Q: What does MACE-MPA-0 (machine-learned potential) give for PbCdSeS (space group I-4m2) (remark: doubtful: the cell and its end members may not have kept one structure)?
A: The E_mix (ref. PbCdS₂ and PbCdSe₂, both P4/mmm) is 1.058 meV atom⁻¹.

Task: estimate the PBE result for ordered PbCdSe₀.₅S₁.₅ (space group No. 139) (remark: doubtful: it includes the strain energy of another functional's geometry).
Answer: E_mix (ref. PbCdS₂ and PbCdSe₂, both P4/mmm) -3.007 meV atom⁻¹